Formula & Space group & System & Theory & Strain energy [meV atom⁻¹] & Average in-plane stress (σ$_{xx}$ + σ$_{yy}$)/2 (tensile > 0) [GPa] \\
\hline
monoclinic Cu$_2$NiPt & C2/m & biaxial ε$_∥$ = +3%, (010) plane & PET-OMat-S (machine-learned potential) & 20.54 & 8.402 \\